- Li3S4Ta (No. 215): DFT-r2SCAN modulus of elasticity in shear 7 GPa, modulus of elasticity 18 GPa
- BaGe3Mg4 (No. 123): DFT-r2SCAN modulus of elasticity in shear 44.8 GPa, modulus of elasticity 104 GPa
- jacutingaite (HgPt2Se3): DFT-r2SCAN modulus of elasticity in shear 24 GPa, modulus of elasticity 64 GPa
- Pd4Sn2TmZr (No. 166): DFT-PBE modulus of elasticity in shear 19.8 GPa, modulus of elasticity 56 GPa
- YAgSi (P-62m): DFT-r2SCAN modulus of elasticity in shear 60 GPa, modulus of elasticity 148 GPa
- ClLi3Nb2S4 (No. 166): DFT-r2SCAN modulus of elasticity in shear 53.9 GPa, modulus of elasticity 131 GPa
- LuPd (No. 62), spin polarisation off: DFT-r2SCAN modulus of elasticity in shear 30 GPa, modulus of elasticity 82 GPa
- Bi2Li4SnYb3 (No. 107): r²SCAN+rVV10 modulus of elasticity in shear 24.9 GPa, modulus of elasticity 61 GPa